At the MACE-MPA-0 (machine-learned potential) level, InBi₂S₄I (C2/m, monoclinic) (remark: without LO-TO splitting) shows a highest Γ-point phonon frequency of 283 1/cm.
According to DFT (PBEsol), YLuS3 (Cmcm) (remark: without LO-TO splitting) has a highest Γ-point phonon frequency of 351 1/cm.
According to MACE-MPA-0 (machine-learned potential), InAuNiSn (C2/m) (remark: without LO-TO splitting) has a highest Γ-point phonon frequency of 198 1/cm.
At the DFT (PBEsol) level, Zn₂Cd₂KAs₃ (R3̄m, rhombohedral) (remark: without LO-TO splitting) shows a highest Γ-point phonon frequency of 221 1/cm.
At the PET-OMAD-S (machine-learned potential) level, Y3Au2Zn3 (Cmcm) (remark: without LO-TO splitting) shows a highest Γ-point phonon frequency of 199 1/cm.
At the MACE-MPA-0 (machine-learned potential) level, CuNiPd (I4mm, tetragonal) (remark: without LO-TO splitting) shows a highest Γ-point phonon frequency of 221 1/cm.
At the DFT (PBEsol) level, KPtF6 (R-3m) (remark: without LO-TO splitting) shows a highest Γ-point phonon frequency of 620 1/cm.
At the DFT (PBEsol) level, Fr3As (P63/mmc) (remark: without LO-TO splitting) shows a highest Γ-point phonon frequency of 86 1/cm.
According to PET-OMat-S (machine-learned potential), AlTi₄SiC₂ (P6̄m2, hexagonal) (remark: without LO-TO splitting) has a highest Γ-point phonon frequency of 636 1/cm.
According to DFT (PBEsol), Bi₃PS₃ (P2₁/m, monoclinic) (remark: without LO-TO splitting) has a highest Γ-point phonon frequency of 293 1/cm.
At the DFT (PBEsol) level, RhHfAs (P6̄2m, hexagonal) (remark: without LO-TO splitting) shows a highest Γ-point phonon frequency of 252 1/cm.
At the MACE-MPA-0 (machine-learned potential) level, Zr₆N₂O (Pnnm, orthorhombic) (remark: without LO-TO splitting) shows a highest Γ-point phonon frequency of 468 1/cm.